First-principles data

compound  space group  system  theory  remark  result
MgSn2PbTe4  P2/m  -  PBE0  -  volume 31.3 Å³/atom
Ni7Ge  P-6m2  +1.2% (0001) biaxial strain  HSE06  -  calculated band gap 0.00 eV
Sb2NaTe4  P3m1  -  rev-vdW-DF2  -  formation energy -0.10 eV/atom
Pt2Cu3Ga2  R3m  +3% uniaxial strain along [0001]  PBEsol  -  volume 13.8 Å³/atom
Zn4Sn2S3Se3  Cm  -  HSE06@PBE  -  calculated smallest direct gap 1.919 eV
MgCo4In3  P4/mmm  -  HSE06  -  formation energy 0.33 eV/atom
WPd3Cu2  P4/mmm  +2% (001) biaxial strain  EAM (force field)  -  energy relative to the unstrained cell 3.057 meV/atom; mean in-plane stress, positive in tension 1.480 GPa
C2H4N2S2  P2_1/c  external pressure of 2 GPa  rVV10  -  volume 11.0 Å³/atom
SrMg3PbN4  Cm  [001] axis strained uniaxially by -1.5%  PBEsol  -  volume 14.6 Å³/atom
B2 IrAl  Pm-3m  -  AM05+SOC  -  density of states within about 0.2 eV of the Fermi level 0.278 states/eV per atom; mean Fermi velocity 4.193 10⁵ m/s
Co10CuRu  Cm  -  r2SCAN  -  density of states within about 0.4 eV of the Fermi level 0.857 states/eV per atom; spin polarisation near the Fermi level -58.83 %; largest spin moment on one atom 1.822 μB
Li2MgGeTe4  I-4  -  HSE06  -  volume 31.3 Å³/atom
AcMnTeO6  P312  -  LAK  -  net magnetic moment 0.44 μB/atom
NbSi3C4  R3m  -  LDA  doubtful: it includes the strain energy of another functional's geometry  formation energy -0.04 eV/atom
Nb7Mo  P4/mmm  -0.75% (110) biaxial strain  MS-B86bl  -  density of states within about 0.2 eV of the Fermi level 1.281 states/eV per atom
TaMoSi2  R-3m  -  PET-MAD-S 1.6 (machine-learned potential)  -  lowest optical phonon at the zone centre (negative if imaginary) 70.67 cm⁻¹